With GGA-PBEsol, we obtain for Ba4SbBr5 (space group Immm) a bulk modulus of 23 GPa.